Computed values

Q: What does r2SCAN+rVV10 give for a C atom (in CF; bonded to F, and to O and Zr of the surface) of reacted CF2 (split into CHFO (with OH from the slab, on Zr) and F (on Zr)) on monoclinic ZrO2(-111) hydroxylated to 4.5 bridged OH groups/nm² (coverage 0.75 per nm²) (remark: other products may be lower)?
A: The length of the C–F bond is 1.32 angstrom, the length of the C-O bond to the substrate is 1.28 angstrom, the length of the C-Zr bond to the substrate is 2.49 angstrom and the perpendicular height above the outermost heavy atom of the adsorbate-free substrate is 0.7 angstrom.